| Crystal | Space group | System | Theory | Volume [Å^3/atom] |
|---|---|---|---|---|
| ordered Ga0.25Al0.75P0.5Sb0.5 | Amm2 | -2% uniaxial strain along [001] | HSE06 | 24.4 |